Q: What does TPSS give for V<sub>2</sub>WMoS<sub>8</sub> (Pmm2) (remark: doubtful: the average over energy may be far from the value at the Fermi level itself, and can even change the other way)?
A: The average DOS within approximately ±0.4 eV of the Fermi level is 0.449 states/eV per atom.

Q: What does PBE give for B replacing C (site 1 of 2) in Si<sub>2</sub>CGe (P3m1) (1 in 8) (remark: doubtful)?
A: The average DOS within approximately ±0.4 eV of the Fermi level is 0.114 states/eV per atom.